Simulation summary

1. O-site vacancy in a low-density amorphous InGaZnO4 model (5.53 g/cm³), structure 7, 168 atoms per cell: HSE06 (relaxed in HSE06) + transition-state theory with r²SCAN prefactors (remark: a learned potential made the glass; not checked against measurements) log D (base 10, D in cm²/s) at 100 °C with EF pinned at the CBM and trapping in the 0 charge state -24.2, log D (base 10, D in cm²/s) at 200 °C with EF pinned at the CBM and trapping in the 0 charge state -19.2, log D (base 10, D in cm²/s) at 300 °C with EF pinned at the CBM and trapping in the 0 charge state -15.9, log D (base 10, D in cm²/s) at 400 °C with EF pinned at the CBM and trapping in the 0 charge state -13.7